| formula | symmetry | theory | Pugh's ratio B/G | longitudinal elastic wave velocity (vl) [km s⁻¹] | transverse sound velocity [km s⁻¹] | mean acoustic wave velocity [km s⁻¹] | Debye temperature [K] | theoretical minimum κL [W/m·K] |
|---|---|---|---|---|---|---|---|---|
| samarium manganese gallium sulfide (Sm₃MnGaS₇) | P6₃ | r2SCAN meta-GGA | 1.81 | 4.63 | 2.61 | 2.90 | 310 | 0.71 |